La₂PtZn₃Ga₄ (P-4m2) by r2SCAN meta-GGA => 5d-projected local density of states at the Fermi level per eV per lanthanum atom 0.69, 4f-projected local density of states at the Fermi level per eV per lanthanum atom 0.086, 5d-projected local density of states at the Fermi level per eV per platinum atom 0.33, 3d-projected local density of states at the Fermi level per eV per zinc atom 0.015, 4s-projected local density of states at the Fermi level per eV per gallium atom 0.047, 4p-projected local density of states at the Fermi level per eV per gallium atom 0.34
C₁₂H₂₄Br₈Fe₃N₂₄ (P-3) by r²SCAN+rVV10 => magnetic moment 0.00 μB per atom
NaBiSn₂Br₈ (P2/m) by r²SCAN + SOC => valence-band spin-splitting energy 0.00 meV, VB spin-splitting coefficient α 0.00 eV Å, conduction band spin-splitting energy 0.00 meV, conduction-band spin-splitting coefficient α 0.00 eV Å
Pa₂O₂Se (P-3m1) by r2SCAN meta-GGA => lightness (L*) 68, CIELAB a* 8, CIELAB b* 5, CIELAB chroma C* 9